phosphosilicate glass with one P to eight Si (modelled as Si32P4O74), one H2O molecule, at one cell's bottleneck, in a ring of 8 Si and 8 O atoms, centred 1.46 Å from the nearest atom of the undisturbed glass, closest contact H to O 1.56 Å, at the transition state by r²SCAN+rVV10 (remark: the glass is a bond-switching model; a lower path may be missing) -> ω<sub>harm</sub> of the guest (highest mode, fixed host) 3700 cm^-1, 2nd highest harmonic frequency of the guest (host atoms fixed) 3110 cm^-1, 3rd highest harmonic frequency of the guest (host atoms fixed) 1610 cm^-1, 4th largest harmonic wavenumber of the guest species with the host immobilized 1030 cm^-1, 5th largest harmonic wavenumber of the guest species with the host immobilized 740 cm^-1, 6th largest harmonic wavenumber of the guest species with the host immobilized 540 cm^-1